Simulation summary

Task: estimate the r2SCAN result for PbCuSm (space group Cmc2₁, #36).
Answer: magnetic moment 1.85 μB per atom

Task: estimate the WC result for the (001) surface of Fe13Si2 (space group C2/m) (14.0 Å film).
Answer: magnetic moment 1.95 μB per atom

Task: estimate the r2SCAN result for the (001) surface of FeCo2 (space group C2/m) (7.9 Å film).
Answer: magnetic moment 2.22 μB per atom

Task: estimate the TM result for Ra2LaOsO6 (space group Fm-3m) (remark: not the ground state).
Answer: magnetic moment 0.30 μB per atom

Q: What does r2SCAN give for CuNi₂Ru (space group R3m, #160) (remark: doubtful)?
A: The magnetic moment is 0.37 μB per atom.

Q: What does PBEsol give for a NpAsTe(1 0 0) slab (space group P4/nmm, #129) (8.1 Å thick)?
A: The magnetic moment is 1.25 μB per atom.

Q: What does LDA+U give for Co₂TmGe₂ (space group I4/mmm, #139)?
A: The magnetic moment is 0.37 μB per atom.

Q: What does r2SCAN+SOC give for a Co₃Mn(0001) slab (space group R3̄m, #166) (3.9 Å thick)?
A: The magnetic moment is 2.34 μB per atom.

Q: What does r2SCAN give for Al₈PtCuGd₂Ge₄ (space group C2/m, #12)?
A: The magnetic moment is 0.89 μB per atom.

Task: estimate the rev-vdW-DF2 result for OsHBr₆ (space group C2/m, #12).
Answer: magnetic moment 0.32 μB per atom

Task: estimate the LDA result for Ru₂Ag₃LiO₆ (space group C2/m, #12) (remark: doubtful: the run may have ended in a false, metastable or unconverged electronic or spin state).
Answer: magnetic moment 0.08 μB per atom

Q: What does PBEsol give for a Co₂Fe₇(101̄0) slab (space group P3̄m1, #164) (13.7 Å thick)?
A: The magnetic moment is 2.36 μB per atom.

Task: estimate the PBEsol result for NiFe₂Mn (space group P6̄m2, #187) (remark: doubtful).
Answer: magnetic moment 0.34 μB per atom

Q: What does r2SCAN give for Co (space group P6/mmm, #191)?
A: The magnetic moment is 1.79 μB per atom.
Experiment gives Co (phase not stated) a saturation moment per atom of 1.72 μB (saturation moment).

Task: estimate the HSE06 result for an AlFe₃(101̄0) slab (space group P6₃/mmc, #194) (8.8 Å thick).
Answer: magnetic moment 2.07 μB per atom

Task: estimate the PBEsol result for Cu₄Ni₃Co (space group Fmm2, #42).
Answer: magnetic moment 0.35 μB per atom

Q: What does PBEsol+SOC give for a PbFCl-type CeOCl(1 0 0) slab (space group P4/nmm, #129) (4.0 Å thick)?
A: The magnetic moment is 0.31 μB per atom.

Q: What does LDA give for Fe₅Si (space group P4/mmm, #123)?
A: The magnetic moment is 1.90 μB per atom.

Q: What does r2SCAN give for RhNiCo₂Ru₂ (space group Pmm2, #25)?
A: The magnetic moment is 0.83 μB per atom.

Task: estimate the vdW-DF result for a VHfO₄(0 0 1) slab (space group P2₁/c, #14) (14.6 Å thick).
Answer: magnetic moment 0.17 μB per atom

Task: estimate the PBEsol result for Cu₃NiCo (space group I4mm, #107).
Answer: magnetic moment 0.41 μB per atom

Q: What does r2SCAN give for Ni₂V₂Ba₂As₃P (space group C2, #5)?
A: The magnetic moment is 0.22 μB per atom.

Task: estimate the r2SCAN result for a Co₃ZrHf₂(1 1 0) slab (space group P4/mmm, #123) (6.6 Å thick).
Answer: magnetic moment 0.22 μB per atom

Task: estimate the HSE06 result for a VIn₂O₅(0 0 1) slab (space group Cmcm, #63) (15.4 Å thick).
Answer: magnetic moment 0.12 μB per atom

Q: What does r2SCAN give for monoclinic NbCeO₄?
A: The magnetic moment is 0.17 μB per atom.

Q: What does PBEsol give for a GaMn₂V(1 1 0) slab (space group Fm3̄m, #225) (4.1 Å thick) (remark: doubtful)?
A: The magnetic moment is 0.78 μB per atom.

Q: What does HSE06 give for GeCr2VS6 (space group R3)?
A: The magnetic moment is 0.71 μB per atom.

Task: estimate the HSE06 result for MnCs₂Cl₄Br₂ (space group I4/mmm, #139).
Answer: magnetic moment 0.33 μB per atom

Q: What does PBEsol give for a NiFeCaSi₂(1 0 0) slab (space group I4̄m2, #119) (5.8 Å thick)?
A: The magnetic moment is 0.23 μB per atom.

Q: What does HSE06 give for a film with its surfaces parallel to the (101) planes of Mn₂WTa₃ (approximately 12 Å thick, {310} in cubic notation, with iron replacing the outermost manganese)?
A: The magnetic moment is 0.19 μB per atom.

Q: What does PBEsol give for a lacunar spinel V₄GeSe₈(0 0 1) slab (space group F4̄3m, #216) (15.1 Å thick)?
A: The magnetic moment is 0.32 μB per atom.

Q: What does r2SCAN give for the (001) surface of FeCo3Ge (space group Cmcm) (5.9 Å film)?
A: The magnetic moment is 1.59 μB per atom.